Task: estimate the DD-RSH-CAM+SOC result for a Se dopant on an O site (SeO) in AsOF (space group P2_1) (dopant: Se, 25%).
Answer: calculated largest energy gap near the Fermi level 5.445 eV and calculated highest occupied to lowest unoccupied eigenvalue gap 5.445 eV

Task: estimate the PET-MAD-S 1.6 (machine-learned potential) result for SnOsNbLi (space group F-43m).
Answer: bulk elastic modulus 164 GPa